Calculations on Pt2CuAl in I4/mmm with r²SCAN yield a mean atomic volume of 13.8 Å³ per atom. With HSE, we obtain for the (001) surface plane of MgHf5Ir6 in Immm (slab thickness = 13.0 Å) an electron work function of 4.57 eV. Calculations on Ta3NbV in C2/m with r²SCAN yield an electronic density of states near the Fermi level (within about 0.2 eV) of 1.389 states/eV per atom. With MS1, we obtain for RbK2LaI6 in R3 a theoretical largest energy gap near the Fermi level of 3.835 eV and a theoretical energy gap between occupied and unoccupied states of 3.835 eV.